## tetragonal Mg1 Pd5 Te1 (space group P4/mmm, no. 123)
LAK results
volume: 18.3 Å³ per atom